Computed values

* orthorhombic rubidium potassium plutonium oxide (RbK2PuO5) in Immm, No. 71: r²SCAN Pu–O nearest-neighbor distance 1.93 Å, K–O nearest-neighbor distance 2.67 Å, Rb–O nearest-neighbor distance 3.13 Å
* monoclinic palladium silver telluride (Pd3AgTe) in P21/m, No. 11: r²SCAN Pd–Te nearest-neighbor distance 2.69 Å, Pd–Ag nearest-neighbor distance 2.78 Å
* HfRuP in Pnma: r²SCAN Ru–P nearest-neighbor distance 2.39 Å, Hf–P nearest-neighbor distance 2.73 Å
* Chevrel-phase LuMo6Se8: r²SCAN Mo–Se nearest-neighbor distance 2.52 Å, Lu–Se nearest-neighbor distance 2.75 Å
* tetragonal intermetallic YScAg2 in P4/mmm, No. 123: r²SCAN Sc–Ag nearest-neighbor distance 2.94 Å, Y–Ag nearest-neighbor distance 3.16 Å
* tetragonal yttrium nickel copper germanide (Y2Ni3CuGe4) in P-4m2, No. 115: r²SCAN Ni–Ge nearest-neighbor distance 2.34 Å, Cu–Ge nearest-neighbor distance 2.41 Å, Y–Ge nearest-neighbor distance 3.08 Å
* Sr2CuZn2 in C2/m: r²SCAN Cu–Zn nearest-neighbor distance 2.52 Å, Sr–Zn nearest-neighbor distance 3.17 Å, Sr–Cu nearest-neighbor distance 3.24 Å
* tetragonal CsCuBr2Cl in I4/mmm, No. 139: r2SCAN+rVV10 Cu–Cl nearest-neighbor distance 2.18 Å, Cu–Br nearest-neighbor distance 2.38 Å, Cs–Cl nearest-neighbor distance 3.68 Å
* orthorhombic intermetallic Sr2Pd4In3 in Cmce, No. 64: r²SCAN Pd–In nearest-neighbor distance 2.72 Å, Sr–Pd nearest-neighbor distance 3.04 Å
* CsTlNpSe3 in P21/m: r2SCAN+rVV10 Np–Se nearest-neighbor distance 2.71 Å, Tl–Se nearest-neighbor distance 3.00 Å, Cs–Se nearest-neighbor distance 3.49 Å
* orthorhombic intermetallic Ag6Au5In in Immm, No. 71: r²SCAN shortest Ag–Ag distance 2.89 Å, Au–In nearest-neighbor distance 2.89 Å, Ag–Au nearest-neighbor distance 2.90 Å
* Mg2Zn3Al2 in C2/m: r²SCAN Mg–Zn nearest-neighbor distance 2.78 Å, Zn–Al nearest-neighbor distance 2.78 Å
* hexagonal niobium iron phosphide (NbFe6P4) in P-6m2, No. 187: r²SCAN Fe–P nearest-neighbor distance 2.17 Å, Nb–P nearest-neighbor distance 2.69 Å
* hexagonal calcium hafnium nitride (CaHf2N3) in P63/mmc, No. 194: r²SCAN Hf–N nearest-neighbor distance 2.20 Å, Ca–N nearest-neighbor distance 2.48 Å
* monoclinic intermetallic Pd2Pt3Sn2 in C2/m, No. 12: r²SCAN Pt–Sn nearest-neighbor distance 2.68 Å, Pd–Sn nearest-neighbor distance 2.75 Å, Pd–Pt nearest-neighbor distance 2.78 Å
* triclinic K2CuCr2O8·2H2O in P-1, No. 2: r²SCAN O–H nearest-neighbor distance 0.99 Å, Cr–O nearest-neighbor distance 1.61 Å, Cu–O nearest-neighbor distance 1.94 Å, K–O nearest-neighbor distance 2.68 Å